Computed values

Q: What does r2SCAN+rVV10 give for silicon (111) surface, initially bare with a (2×2) adatom and rest-atom structure, with 11.7 × 10¹⁴ I atoms/cm² adsorbed (surface area of 1.53 nm² per cell) (remark: a rebuilt layer, which a real surface needn't reach; from a provisional projection)?
A: The initial-state average ICOHP of the back bonds to Si left unbroken, for surface Si that gains 1 added I neighbours is -5.23 eV and the post-modification mean ICOHP of surviving Si-Si back bonds at surface Si bonded to 1 added I is -5.34 eV.

Task: estimate the r2SCAN+rVV10 result for a rearranged, otherwise bare β-Si3N4(0001) slab with H adatoms at an areal density of 2.7 nm⁻² (surface area of 1.50 nm² per cell) (remark: from a provisional projection).
Answer: initial mean ICOHP of intact N–Si backbonds, surface N later bonded to 1 added H -10.50 eV and mean ICOHP of remaining nitrogen–silicon back bonds after the modification at surface N attached to 1 added H -8.22 eV